{"compound": "MgIn₂Se₄ (magnesium indium selenide)", "space_group": "#111", "method": "HSE03", "remark": "doubtful: it includes the strain energy of another functional's geometry", "energy relative to the R-3m structure [meV/atom]": 3.01}
{"compound": "NiTe₂ (nickel ditelluride)", "space_group": "#194", "method": "HSE12s", "remark": "doubtful: it includes the strain energy of another functional's geometry", "energy relative to the R-3m structure [meV/atom]": 101.2}
{"compound": "ZrTe₂ (zirconium ditelluride)", "space_group": "#205", "method": "MACE-MPA-0 (machine-learned potential)", "remark": "doubtful: it includes the strain energy of another functional's geometry", "energy relative to the R-3m structure [meV/atom]": 281.8}
{"compound": "VO", "space_group": "R-3m", "system": "started as C2/m", "method": "LDA", "remark": "doubtful: it includes the strain energy of another functional's geometry", "energy relative to the R-3m structure [meV/atom]": 1.22}
{"compound": "Cs2O", "space_group": "Pnnm", "method": "LDA", "remark": "doubtful: it includes the strain energy of another functional's geometry", "energy relative to the R-3m structure [meV/atom]": 67.11}
{"compound": "Ba₂Rh₂Zn", "space_group": "#15", "method": "LDA", "remark": "doubtful: it includes the strain energy of another functional's geometry", "energy relative to the R-3m structure [meV/atom]": -103.8}
{"compound": "HfSTe", "space_group": "#10", "method": "r²SCAN+rVV10", "energy relative to the R-3m structure [meV/atom]": -2.14}